Simulation summary

PtV7(100) (I4/mmm) (film thickness 10.5 Å) was studied in r2SCAN, where its vacuum work function equals 4.76 eV.
CoFe7(11-20) (P-6m2) (film thickness 4.9 Å) was studied in r2SCAN (remark: doubtful), where its vacuum work function equals 4.55 eV.
Within SCAN+rVV10, a (0001) film of Ca3Mg4Y2 (about 10 Å thick (on the ordered crystal's own axes), with Ba for the outermost Ca) is found to have a vacuum work function of 1.92 eV.
The (100) surface of NbPt6Ni2 (C2/m) (22.0 Å film) was studied in r2SCAN, where its vacuum work function equals 5.08 eV.